DFT results

DFT (r2SCAN) predicts that a Ga atom (bonded to 4 O; 3.80 Å from the defect) at an O vacancy holding two H (charge +2; as one H on metal and a hydroxyl; the missing O was bonded to 2 In and 2 Ga; nearest metals Ga at 1.8 Å, In at 2.0 Å, Ga at 2.4 Å, In at 2.6 Å and In at 3.7 Å) in amorphous InGaZnO4 cooled from the melt at 270 K/ps (remark: such values missed their lab check; a learned potential made the glass) has a quadrupole coupling C_Q of ⁷¹Ga of -14.7 MHz and a field-gradient asymmetry η of 0.79.

HSE06 on r²SCAN geometries predicts that a Ga atom (neighbours O at 1.85, 1.85 and 1.86 Å; H at 1.57 Å; nearest metal Ga at 3.06 Å; 1.57 Å from the defect) at an O vacancy holding one H (charge +1; as H on metal; the missing O was bonded to 4 Ga; nearest metals Ga at 1.8 Å, Ga at 2.1 Å, Ga at 2.2 Å, Ga at 2.3 Å and Ga at 3.4 Å) in Ga2O3 in the amorphous phase (remark: such values missed their lab check; a learned potential made the glass) has a quadrupole coupling C_Q of ⁷¹Ga of 16.9 MHz and a field-gradient asymmetry η of 0.74.